Calculated properties

crystal	space group	system	theory	remark	result
rhombohedral Pd₂Te₃	R3̄m	neutral palladium vacancy, 35-atom cell	r2SCAN+SOC	-	density of states within about 0.4 eV of the Fermi energy 0.530 states/eV per atom
orthorhombic BaCoSi₂	Pmmn	yttrium at the barium position, 1 in 8	r2SCAN+SOC	-	density of states within about 0.4 eV of the Fermi energy 0.499 states/eV per atom
cubic IrSn₂	Fm3̄m	platinum at the iridium position, 1 in 8	r²SCAN	-	density of states within about 0.4 eV of the Fermi energy 0.389 states/eV per atom
RhCu7	Fm-3m	-	r2SCAN+SOC	doubtful: the k-mesh, or the interpolation on it, may be too coarse	density of states within about 0.4 eV of the Fermi energy 0.466 states/eV per atom
Fe3Co3Ni	I4mm	-	r²SCAN	-	density of states within about 0.4 eV of the Fermi energy 0.630 states/eV per atom; spin polarisation of the electronic states near the Fermi level -58.63 %; maximum site-projected spin moment 2.954 μ_B
rhombohedral Nb₇Mn₆	R3̄m	-	GGA-PBEsol	-	density of states within about 0.4 eV of the Fermi energy 1.337 states/eV per atom; spin polarisation of the electronic states near the Fermi level 7.21 %; maximum site-projected spin moment 0.366 μ_B
cubic Ba₂CuPoO₆	Fm3̄m	-	WC	-	density of states within about 0.4 eV of the Fermi energy 0.341 states/eV per atom
Pd9NiSn2	P4/mmm	-	rev-vdW-DF2	not the ground state; doubtful	density of states within about 0.4 eV of the Fermi energy 1.058 states/eV per atom
rhombohedral Al₉NiPt₅	R3	-	GGA-PBEsol	-	density of states within about 0.4 eV of the Fermi energy 0.210 states/eV per atom; Voigt–Reuss–Hill shear modulus 81.02 GPa; Young's modulus (Voigt–Reuss–Hill average) 208.2 GPa; highest Gamma-point phonon wavenumber of the calculated cell 395.6 cm-1; mixing enthalpy with respect to P3̄m1 Al₃Ni₂ and P3̄m1 Al₃Pt₂ 9.539 meV per atom; Poisson's ratio νH in the Hill approximation 0.284
trigonal LaPdZn	P31m	yttrium at the lanthanum position, 1 in 9	r²SCAN	-	density of states within about 0.4 eV of the Fermi energy 0.646 states/eV per atom
NbTi3O8	C2/m	Hf substituting for Ti (site 1 of 2), 1 in 12	TASK	-	density of states within about 0.4 eV of the Fermi energy 0.486 states/eV per atom
rhombohedral Sc₄Pt₂Zn	R3̄m	magnesium at the scandium position (11-fold site), 1 in 16	BEEF-vdW	-	density of states within about 0.4 eV of the Fermi energy 0.762 states/eV per atom
A15 Nb₃Te	-	-	rSCAN	-	density of states within about 0.4 eV of the Fermi energy 0.491 states/eV per atom
monoclinic Ag₅Cu₄	C2/m	platinum at the silver position (site 2 of 3), 1 in 20	HSE	-	density of states within about 0.4 eV of the Fermi energy 0.248 states/eV per atom
Mg3Au2Zn	P4/mmm	neutral Au vacancy, 24-atom cell	r2SCAN+SOC	-	density of states within about 0.4 eV of the Fermi energy 0.285 states/eV per atom
orthorhombic Mn₂FeCo	Pmm2	-	HSE	-	density of states within about 0.4 eV of the Fermi energy 0.730 states/eV per atom
Ta3Sn	Pm-3n	Si substituting for Sn, 1 in 8	r2SCAN+SOC	-	density of states within about 0.4 eV of the Fermi energy 0.899 states/eV per atom
orthorhombic La₅Ru₂Sn	Fmmm	zirconium at the lanthanum position (4-fold site), 1 in 20	GGA-PBEsol	-	density of states within about 0.4 eV of the Fermi energy 0.935 states/eV per atom
Sc4Ru7Ge6	Im-3m	Mn substituting for Ru (6-fold site), 1 in 14	GGA-PBEsol	-	density of states within about 0.4 eV of the Fermi energy 0.743 states/eV per atom; spin polarisation of the electronic states near the Fermi level -5.59 %; maximum site-projected spin moment 2.325 μ_B
tetragonal LaYSc₂Zn₂In₂	P4̄m2	-	HSE	-	density of states within about 0.4 eV of the Fermi energy 0.588 states/eV per atom; Voigt–Reuss–Hill shear modulus 31.94 GPa; Young's modulus (Voigt–Reuss–Hill average) 81.70 GPa; highest Gamma-point phonon wavenumber of the calculated cell 204.4 cm-1; Poisson's ratio νH in the Hill approximation 0.279; longitudinal sound velocity vl (polycrystalline) 4.230 km s⁻¹
orthorhombic La₅Ir₂Sb	Fmmm	bismuth at the antimony position, 1 in 4	r²SCAN	-	density of states within about 0.4 eV of the Fermi energy 0.869 states/eV per atom
cubic MoZn₃	Pm3̄m	neutral zinc vacancy, 32-atom cell	r2SCAN+SOC	-	density of states within about 0.4 eV of the Fermi energy 0.245 states/eV per atom
rhombohedral tantalum disulfide (TaS₂)	R3̄m	indium at the tantalum position, 25% In	rVV10	-	density of states within about 0.4 eV of the Fermi energy 0.406 states/eV per atom
orthorhombic Mo₂Ir₃B₅	Imm2	neutral boron vacancy (site 1 of 3), 50-atom cell	GGA-PBEsol	-	density of states within about 0.4 eV of the Fermi energy 0.373 states/eV per atom
tetragonal Zr₃Nb₃C₂N₄	P4mm	lead at the niobium position (site 1 of 3), 1 in 12	HSE	-	density of states within about 0.4 eV of the Fermi energy 0.278 states/eV per atom
cubic perovskite BaNbO₃	-	ytterbium at the barium position, 1 in 8	GGA-PBEsol	doubtful	density of states within about 0.4 eV of the Fermi energy 0.402 states/eV per atom
L12 Fe₃Pt	-	bismuth at the platinum position, 1 in 8	r²SCAN	-	density of states within about 0.4 eV of the Fermi energy 0.858 states/eV per atom; spin polarisation of the electronic states near the Fermi level -72.03 %; maximum site-projected spin moment 3.070 μ_B
YCoSi	P4/nmm	neutral Y vacancy, 24-atom cell	r²SCAN	-	density of states within about 0.4 eV of the Fermi energy 0.622 states/eV per atom
Sc8Ta	I4/mmm	neutral Sc vacancy (next to 11 Sc and 1 Ta), 27-atom cell	r²SCAN	-	density of states within about 0.4 eV of the Fermi energy 1.408 states/eV per atom
monoclinic La₂Pt₈P	Cm	-	GGA-PBEsol	-	density of states within about 0.4 eV of the Fermi energy 0.447 states/eV per atom
orthorhombic SrPd₂Ga	Pmmn	-	r²SCAN	-	density of states within about 0.4 eV of the Fermi energy 0.331 states/eV per atom
MgSc3Ru2	P4/mmm	Ag substituting for Mg, 25% Ag	LDA	-	density of states within about 0.4 eV of the Fermi energy 0.563 states/eV per atom